With r²SCAN+rVV10 on r²SCAN geometries, we obtain for one impact of a neutral 25 eV Ar atom on hydroxylated m-HfO2(-111) slab, 2.3 OH nm⁻² terminal and 2.3 OH nm⁻² bridging, after exchanging 4.6 OH per nm² for F (vertical incidence, aimed 0.1 Å from the highest Hf, line passing 1.88 Å from an F at z = +0.6 Å and 0.10 Å from an Hf at z = −0.4 Å (z up from the top), slab 0 K) (remark: not checked against measurements; one trajectory, not a mean; too near zero to tell its sign) a lasting energy change (of the relaxed slab and whatever left it, at rest, over the untouched slab and the free projectile) of 0.03 eV.
With RPBE on r²SCAN geometries, we obtain for one impact of a neutral 35 eV Ar atom on rearranged configuration of F- and NH-bearing amorphous Si3N4 (normal incidence, impact parameter 1.77 Å to H (0.7 Å above the top) and 1.30 Å to N (at the top), slab at 0 K) (remark: not checked against measurements; a longer run might end differently; one trajectory, not a mean; a learned potential made the glass) a lasting energy change (of the relaxed slab and whatever left it, at rest, over the untouched slab and the free projectile) of 0.59 eV.
With PBEsol on r²SCAN geometries, we obtain for one impact of a neutral 35 eV Ar atom on initially bare Si(100), with buckled dimers (p(2×2)), after adding 10.2 Cl per nm² (incident along the normal, aimed at a point 0.1 Å from the middle of the widest gap between the top atoms, on a line that passes 0.29 Å from Cl 1.1 Å below the top and 0.60 Å from Si 3.0 Å below the top, slab at 0 K) (remark: not checked against measurements; one trajectory, not a mean) a lasting energy change (of the relaxed slab and whatever left it, at rest, over the untouched slab and the free projectile) of 4.82 eV.